First-principles data

Crystal	Symmetry	System	Theory	Remark	Result	experiment
InAlN2	P3m1	-1% uniaxial strain along [0001]	HSE06@PBE	-	computed minimum vertical band gap 2.000 eV	Al0.5In0.5N (alloy, wurtzite, P63mc): optical gap = 2.56 eV (film, sputtered on sapphire, degenerate n-type 10^20-10^21 cm-3, Burstein-Moss shifted)
CoRu	R-3m	-	DFT-LDA	not the ground state	density of electronic states g(E) within roughly 0.2 eV on either side of the Fermi level 1.331 states/eV per atom; Fermi velocity averaged over the Fermi surface 4.194 10⁵ m/s; maximum atom-resolved spin moment 0.000 μB	-